Computed values

SiO$_2$(101) (α-cristobalite, single SiOH: 4.9 nm⁻²), N atom (in C8H19HfN2; bonded to 2 C and Hf; accepting an H bond from O) of the adsorbed product of the step O-Hf(NEt2)3* → O-Hf(NEt2)(NEtCHMe)* + HNEt2 (earlier: Hf(NEt2)4 binds at O-H and loses NEt2 as HNEt2), areal coverage of 0.61 per square nanometer; PBEsol ΔSCF on r2SCAN+rVV10 geometries (remark: its lab check passed, but had no case like this; the product may have lower forms); N 1s XPS peak position on a binding-energy scale zeroed at the adsorbate-free surface's vacuum level and calibrated with one measured line: 403.13 eV
hydroxylated m-HfO$_2$($\bar{1}$11) slab with 2.3 singly coordinated and 2.3 bridge-bonded OH groups per nm² of surface, O atom (bonded to H and P; donating an H bond to O; O-P 1.56 Å) of intact adsorbed BuPO3H2, areal coverage of 0.76 per square nanometer; r2SCAN on r2SCAN+rVV10 geometries (remark: at best metastable, as a reacted form is lower); atoms-in-molecules (AIM) charge on O in the ground state: -1.49 e; Bader charge of O with the core hole (hole charge included): -0.86 e; screening electrons gained by the adsorbate with the core hole (Bader count, which overstates charge transfer): 0.15
hydroxylated (0001) surface of wurtzite ZnO with 5.6 bridging OH groups per nm², surface O atom (bonded to H and Zn, and to Zn of the adsorbate; 0.6 Å above the adsorbate-free surface's top heavy atom) beside the adsorbed product of the step O-H* + ZnEt2 → O-ZnEt* + C2H6, areal coverage of 0.92 per square nanometer; HSE06 ΔSCF on r2SCAN+rVV10 geometries (remark: its lab check passed, but had no case like this; the slab has an unscreened polarization field; the slab's own field lowers the top's lines by roughly 0.2 eV against the substrate's; the product may have lower forms); O 1s XPS peak position on a binding-energy scale zeroed at the adsorbate-free surface's vacuum level and calibrated with one measured line: 534.70 eV; O 1s chemical shift referenced to the substrate's own O 1s line: 1.58 eV
reaction Ru(cyclo[C(CH(CH3)2)CHCHC(CH2)CHCH])(chd)* → Ru(chd)* + cyclo[C(CH(CH3)2)CHCHC(CH2)CHCH]* on Ru(0001), chd: 1,3-cyclohexadiene; harmonic transition-state theory on RPBE//rev-vdW-DF2; log10 k$_{fwd}$ (s⁻¹) at 200 °C: 8.2; log10 k$_{fwd}$ (s⁻¹) at 300 °C: 9.0; log10 k$_{fwd}$ (s⁻¹) at 400 °C: 9.6; log10 k$_b$ (s⁻¹ per site, unit coverages) at 300 °C: -0.2
bond scission of adsorbed CH$_3$CH(CH$_2$)OH that gives CH$_2$CH(CH$_2$)OH* and H* on iridium (111); RPBE//rev-vdW-DF2; activation energy (E$_a$) relative to the adsorbed reactant state: 0.91 eV
alpha-Al$_2$O$_3$, Cu dopant on an Al site (Cu$_\text{Al}$), charge +1, spin 1/2, about C1 symmetry, nucleus: Cu with 6 O at 1.86 to 1.99 Å, part of the defect and with the most spin; r2SCAN on HSE06 geometries; net spin within the atom's Voronoi cell: 0.483 electrons
bare, unpassivated NiSi(010) (space group No. 62, Pnma setting, b shortest), F atom (in C4F6, which has no bond to the surface; bonded to C; F-C 1.30 Å; one of 2 alike) of reacted octafluorocyclobutane (split into C4F6 (with no bond to the surface) and 2 × F (on Si)), areal coverage of 0.89 per square nanometer; PBEsol ΔSCF on r2SCAN+rVV10 geometries (remark: not checked against measurements; the thin slab distorts; the surface is metastable, as it has a lower form; other products may be lower; a charge-transfer final state, so the main line may lie higher); ΔBE(F 1s) vs. F bonded to C in C$_4$F$_8$(g) (adsorbate-free surface work function Φ added): -1.70 eV
InGaZnO$_4$ with an amorphous structure, O atom (bonded to 2 In and 1 Ga; 3.54 Å from the defect) at an O vacancy holding one H (charge +1; as H on metal; the missing O was bonded to 2 In and 1 Zn; nearest metals In at 2.0 Å, In at 2.2 Å, Zn at 2.6 Å, Ga at 3.4 Å and Ga at 3.6 Å); r2SCAN meta-GGA (remark: not checked against measurements; a learned potential made the glass; includes a lasting rearrangement of the glass; without the cell's charged background, about 0.2 eV higher per unit of positive charge; with the core hole its sign may differ); O 1s binding energy shift in the initial-state approximation, relative to the O mean in the pristine film: -0.44 eV; ΔE$_B$(O 1s, initial state) with respect to the same site in the defect-free cell: 0.20 eV
clean Cu(111), tricarbonyl(trimethylenemethane)ruthenium adsorbed on a full inhibitor layer of aniline (bound by aniline → C6H6N* + ½ H2; 5.4 per nm²), less one molecule per cell,, 1.48 nm² supercell; rev-vdW-DF2//r2SCAN+rVV10 (remark: not checked against measurements); molecular adsorption energy (negative if bound): -0.43 eV
(2×1) Si(100) with H on every dimer atom, one each, etch step (*Ge)(*Si)(*SiH)SiF + HF(g) → (*Ge)(*SiH)SiF2 + *SiH (HF breaking the Si-Si back bond; Ge in place of one of the site's Si neighbours), 1.18 nm² surface cell; transition-state theory on rev-vdW-DF2//r2SCAN+rVV10 (remark: r2SCAN+rVV10 missed its lab check on barriers); log10 of the rate per vacant site in s⁻¹ for barrier crossing from the gas phase, 1 Torr and 25 °C: -15.8; log10 of the rate per vacant site in s⁻¹ for barrier crossing from the gas phase, 1 Torr and 250 °C: -7.7; log10 of the rate per vacant site in s⁻¹ for barrier crossing from the gas phase, 1 Torr and 600 °C: -3.3; base-10 logarithm of the forward rate constant in s⁻¹ at 25 °C, with the adsorbed state as the initial state: -11.4; base-10 logarithm of the forward rate constant in s⁻¹ at 250 °C, with the adsorbed state as the initial state: -1.2; base-10 logarithm of the forward rate constant in s⁻¹ at 600 °C, with the adsorbed state as the initial state: 4.2
NdLuO$_3$ with the perovskite structure, space group Pnma, unstressed, pseudo-cubic axes ordered a ≤ b ≤ c, fixed-strain monodomain response at 0 K; DFT (PBEsol); lowest principal static dielectric constant: 21.5; intermediate principal value of the static permittivity tensor: 24.7; largest eigenvalue of the static dielectric tensor: 29.0
CO on Co/Si-terminated CoSi(100) with 13.7 preadsorbed Si atoms per nm², surface cell area 1.17 nm²; rev-vdW-DF2 (remark: an adsorbed state may be short-lived); net charge of the adsorbed species by Bader analysis: -1.01 e; ΔΦ$_{ads}$: 0.29 eV; maximum harmonic vibrational wavenumber of the adsorbate: 1713 cm⁻¹
SiO$_2$/Si(110), Si atom (bonded to 4 O at 1.58 to 1.74 Å; 2.3 Å from the defect's centre; 2.4 Å into the amorphous SiO2 from the interface) at interstitial H (charge +1; 1.3 Å into the amorphous SiO2 from the interface) in a stack; r2SCAN ΔSCF on HSE06 geometries (remark: atoms' shifts narrowly missed their lab check; one small model of the interface; the frozen core made Si's shifts 12% too large in test molecules; includes this model's interface dipole); Si 2p binding energy minus its mean over interior atoms of the silicon without the defect: 4.92 eV
reactant complex of the gas-phase abstraction Ni(tmeda)Cl2 + CH3 → Ni(CH3N(CH2)CH2CH2N(CH3)CH3)Cl2 + CH4, doublet; tmeda: tetramethylethylenediamine; PW6B95-D3(BJ)//ωB97X-D3(BJ) (remark: not checked against measurements; spin-contaminated); enthalpy change from the free reactants at 298 K: -63.1 kJ/mol
a shorted capacitor of polar (Pca21) Hf0.5Zr0.5O2 (111) between Rh(111) electrodes, 6 cation planes thick, ordered alloy, fcc Rh strained to fit the film, abrupt single-domain model, polarization counted from cubic fluorite, polarized from bottom to top, with one O vacancy just under cation plane 2 from the bottom (by its place in the cubic fluorite), on a site that is threefold in the bulk, one per 45 Å², neutral cell; PBEsol with a finer k-mesh on r2SCAN+rVV10 geometries (remark: not checked against measurements; the defect is spread over several sites); VFE (uncorrected, relative to O$_2$ at 0 K): 4.14 eV
amorphous GaZnO_x (Ga/Zn = 1/5), O atom (neighbours Zn at 1.91 Å (which has 3 O), Zn at 2.01 Å (4 O), Zn at 2.05 Å (4 O), Zn at 2.08 Å (4 O); 3.82 Å from the defect) at an O vacancy holding one H (charge 0; as H on metal; the missing O was bonded to 5 Zn; nearest metals Zn at 2.0 Å, Zn at 2.2 Å, Zn at 2.2 Å, Zn at 2.4 Å and Zn at 2.4 Å); HSE06 on r2SCAN geometries (remark: a learned potential made the glass; it may ionize in a larger cell; this form is never the stable one in HSE06); spin-up minus spin-down s-electron count in the atomic PAW sphere: 0.006 electrons; α minus β p-electron population in the atom's PAW sphere: 0.049 electrons
the reaction C2H5* + O* → C2H4* + OH* on Mo(110); rev-vdW-DF2; d(C–H) at the transition state for the bond being cleaved: 1.67 Å; TS H···O distance (bond formation): 1.18 Å; imaginary frequency of the transition state (magnitude, rigid slab): 1129 cm⁻¹; Q$_{ads}$^TS (Bader, net): -1.43 e; change in forward activation energy on including zero-point energy: -0.16 eV
beta-CSi, Zn dopant on a Si site (Zn$_\text{Si}$); r2SCAN meta-GGA (remark: the spin is unsure; this charge state isn't settled); μ_Zn in the PAW sphere at defect charge state q = 0: 0.16 μ_B
gaseous Ta(NEt)Cl3, name: trichloro(ethylimido)tantalum; ωB97M-V//ωB97X-D3(BJ); N 2p character of the orbital vacated on vertical ionization: 51 %; Cl 3p character of the orbital vacated on vertical ionization: 16 %; Ta 5d character of the orbital vacated on vertical ionization: 16 %; H 1s character of the orbital vacated on vertical ionization: 10 %; C 2p character of the orbital vacated on vertical ionization: 5 %; RMS radius of the orbital vacated by vertical ionization: 1.8 Å
K dissolved interstitially in a-Si:H with 10% H, charge q = +1, average of all cells; r2SCAN meta-GGA (remark: a learned potential made the glass); initial-state total magnetic moment for migration: 0 μ_B; nearest-neighbor distance of K in the initial state of migration: 2.45 Å; strain energy of the glass in the initial state of migration: -0.22 eV
In-Ga-Zn oxide (amorphous, 3:1:1 metal atomic ratio), O atom (bonded to 1 In, 1 Ga and 2 Zn at 1.93 to 2.20 Å), undefected host, quenched structure no. 2; r2SCAN with semicore states (remark: such values missed their lab check; a learned potential made the glass); ¹⁷O QCC (C_Q): -1.20 MHz
near-interfacial V_O defect with one F atom added, a-HfO$_2$ on a-In$_3$GaZn$_2$O$_8$, 2.0 Å from interface 1 on the amorphous HfO$_2$ side; HSE06 hybrid DFT (remark: one site in one model); M$_{tot}$ (spin) for charge state +1: 0.00 μ_B; d$_{min}$ of the F atom (bond to Hf, q = +1): 2.326 Å; atomic charge of F in the intrinsic atomic orbital basis, charge state +1: -0.56 e
Pd adatom on a free-standing GaS monolayer containing a single top-layer S vacancy, adsorbed from above; r2SCAN+rVV10 (remark: this method missed its lab check); z (mid-plane of the sheet = 0): 2.60 Å
intermediate formed during In–O scission of the In$_2$O$_3$ model cluster In(OH)$_2$(H$_2$O)-OIn(OH)$_2$(H$_2$O) by aqueous HBr, 3 further explicit waters, etchant at 1 mol/L, its parts already together, a path on which the metal first binds the new group; at this point: with the bond whole and a new group other than water on the metal; B3LYP-D4/C-PCM (remark: a structure keeps a stray imaginary mode); In–O_LG distance (LG: leaving group): 2.208 Å; new-bond length d(In–Br): 2.667 Å; angle of the new bond relative to the bond to the leaving group: 96 degrees
amorphous In-Ga oxide (In:Ga = 1:5), In atom (with a share of the trapped electrons; neighbours O at 2.23, 2.43, 2.44 and 2.44 Å; nearest metal Ga at 3.04 Å; 2.01 Å from the defect) at an O vacancy holding one H (charge -1; as H on metal; the missing O was bonded to 1 In and 2 Ga; nearest metals Ga at 1.9 Å, In at 2.0 Å, Ga at 2.4 Å, Ga at 3.4 Å and Ga at 3.6 Å); LAK ΔSCF on r2SCAN geometries (remark: not checked against measurements; a learned potential made the glass; metals trap two of the electrons, and in HSE06 such forms are almost never as stable as charge +1; without the cell's charged background, about 0.2 eV higher per unit of positive charge); In 3d core-level binding energy shift relative to the In average in the defect-free film: -0.58 eV
an isolated pair of neutral O and Pb atoms, lowest electronic state found; scalar-relativistic r2SCAN; excitation energy from the lowest to the next electron configuration found at 1 Å: 0.06 eV; excitation energy from the lowest to the next electron configuration found at 1.1 Å: 0.14 eV
Ti(NMe2)4 adsorbed on β-Si3N4(0001) with 6.0 F and 6.0 NH per nm², intact molecule, surface coverage 0.67 nm^-2; r2SCAN+rVV10; substrate deformation energy E$_{def}$,sub: 0.01 eV; adsorbate preparation energy: 0.03 eV; ΔE$_{int}$ of the deformed adsorbate and slab: -0.74 eV; non-local dispersion part of the adsorption energy: -0.54 eV
amorphous Si$_2$N$_2$O with surface coverages of 1.7 nm⁻² for NH$_2$, 3.4 nm⁻² for OH and 3.4 nm⁻² for NH, reaction N-H* + PH3 → N-PH2* + H2, 1.18 nm² supercell; HSE06-D3(BJ)//r2SCAN+rVV10 (remark: r2SCAN+rVV10 missed its lab check on barriers; its edge-sharing tetrahedra may be unusually reactive; one patch of a glass that a learned potential made; the slab has a lower form); surface reaction barrier starting from the adsorbed state: 2.41 eV; apparent barrier (transition state vs. separated reactants): 2.00 eV
wurtzite Al0.75Sc0.25N with Si on 6.25% of the cation sites and compensating vacancies on 2.08% of the cation sites, (0001) film at +1% biaxial strain, one quasi-random Al32Sc12Si3N48 cell; r2SCAN meta-GGA (remark: not checked against measurements); static relative permittivity ε$_r$ normal to c at constant strain: 9.45; static dielectric constant along c at fixed strain: 12.77
isolated neutral Cu–Cs atom pair, lowest-lying state found, rV(r)/(Z_1Z_2) in atomic units; scalar-relativistic r2SCAN (remark: not checked against measurements); screening function at an interatomic distance of 2.4 Å: -0.000127
Nb in place of one Si atom 3.1 Å below the Si-terminated C54-TiSi2(111) surface, axes a < b < c; rev-vdW-DF2 (remark: the clean surface is partly reconstructed); Nb height above the topmost atoms of the clean surface: -2.98 Å; off-site displacement of Nb: 0.21 Å; shortest d(Nb–Si): 2.66 Å; shortest d(Nb–Ti): 2.66 Å; AIM atomic charge q_Nb: 0.40 e; maximal displacement magnitude among host atoms: 0.26 Å
β-Ga$_2$O$_3$ (C2/m, monoclinic), W dopant on a Ga site (W$_\text{Ga}$), most favourable atomic arrangement for each defect charge; r2SCAN meta-GGA (remark: not checked against measurements); relaxation volume in charge state +2 with the Fermi level at the valence band maximum: 4.8 Å^3; defect relaxation volume in charge state +2 at E$_F$ = E$_{CBM}$: 19.2 Å^3